Calculated properties

Formula & System & Theory & Remark & Result \\
\hline
Si-terminated NbSi$_{2}$(10$\bar{1}$2) surface with one Si atom at 1.9 Å depth replaced by I & - & RPBE on rescaled rev-vdW-DF2 geometries & the same calculation in rev-vdW-DF2 missed its lab check on pure metals; metastable, as a structure with a displaced host atom lies over 1 eV lower & substitution energy (I taken from gaseous HI minus ½ H2, Si returned to solid Si) 3.07 eV; segregation energy (from the like site 4.1 Å deep, negative if this site is favored) -0.63 eV \\
V_O near the a-Al$_{2}$O$_{3}$/a-SiO$_{2}$ interface & 5.2 Å into the amorphous Al2O3 from interface 1, total charge +1, reaction: H in the O vacancy → the vacancy + H on a nearby anion & r2SCAN + transition-state theory with a kT/h prefactor & one path at one site in one model; not checked against measurements & log10 of the zero-point-corrected forward rate per second (at 125 °C) -29.0; log10 of the zero-point-corrected forward rate per second (at 400 °C) -11.6 \\